Computed values

r²SCAN on HSE06 geometries gives Au on Si's site in 3C-SiC [F-43m] (3C polytype, charge -2, spin 1/2, about Cs symmetry, nucleus: Si with 4 C at 1.84 to 1.91 Å, 1.84 Å from the atom with the most spin, mean of 2 alike) (remark: the isotropic part lacks core polarization) an A_iso(²⁹Si) of 17.2 MHz and an axial spin-dipolar term b of the ²⁹Si A-tensor (A∥ = a_iso + 2b) of -0.20 MHz. PBEsol on HSE06 geometries predicts that a Tc-for-Si substitution in quartz (SiO2) [P3_221, #154] (charge +1, spin 1, about C2 symmetry, nucleus: Si with 4 O at 1.59 to 1.66 Å, 3.23 Å from the atom with the most spin, mean of 2 alike) (remark: the isotropic part lacks core polarization) has an A_iso(²⁹Si) of -8.52 MHz and an axial spin-dipolar term b of the ²⁹Si A-tensor (A∥ = a_iso + 2b) of -1.03 MHz.